Simulation summary

HfF$_4$ ($\bar{1}$11), top Hf atom (originally bonded to 6 F) carrying 1 H (the surface has 1 F fewer), 1.78 nm² cell | r2SCAN+rVV10 | Bader charge of the Hf atom 2.82 e | outward displacement of the Hf atom -0.17 Å | length of the Hf atom's shortest bond to the surface 2.05 Å | number of the Hf atom's remaining bonds to the surface 3